Simulation summary

Formula; Space group; System; Theory; Remark; Result
Ca4Ir2PdPtN4; Fmmm; -; DFT (r2SCAN); -; N(E) within ~0.4 eV of E_F 0.332 states/eV per atom
Sc2FeAlC; P4/mmm; external pressure of 9 GPa; DFT (r2SCAN); -; calculated band gap 0.00 eV
2H delafossite YCuO2; -; -; DFT (r2SCAN); doubtful; effective mass of electrons 0.79 m₀
AlBiO3; C2/m; +2% biaxial strain in the (001) plane; HSE06+BSE; -; 50th-percentile optical transition energy 6.402 eV
Rb2InBiBr6; R3; -; DFT (r2SCAN); -; volume per atom 40.2 Å³/atom
ZrMnPd6; P4/mmm; on the lattice of TaMnPd6; DFT-PBEsol; -; "N(E) within ~0.2 eV of E_F 0.570 states/eV per atom; spin polarization around the Fermi energy 4.38 %; shear modulus (VRH average) 78.81 GPa; VRH-averaged elastic modulus E 210.2 GPa; elastic stiffness coefficient c11 338.4 GPa; elastic stiffness coefficient c12 107.6 GPa"
CdHgOTe; P-4; ε_biax = +0.75% in the (001) plane; DFT-PBEsol; -; volume per atom 24.1 Å³/atom
Pd2Cu2Sn; C2/m; ε_biax = +1% in the (001) plane; PET-OMat-S (machine-learned potential); -; "elastic strain energy 1.170 meV atom⁻¹; ⟨σ_∥⟩ (tension positive) 1.285 GPa"